{"compound": "C", "space_group": "Fd-3m, cubic", "system": "Sb substitutional, charge 0, spin 1/2, about C3v symmetry, nucleus: C with 4 C at 1.54 to 1.55 Å, 4.37 Å from the atom with the most spin, mean of 3 alike", "method": "HSE06", "remark": "the cell is far too small for this state", "smallest-magnitude principal component of the carbon-13 HFC tensor [MHz]": 26.7, "principal ¹³C hyperfine coupling constant of intermediate magnitude [MHz]": 26.8, "largest-magnitude principal component of the carbon-13 HFC tensor [MHz]": 27.0, "core spin-polarisation contribution to the ¹³C Fermi contact term [MHz]": 0.78}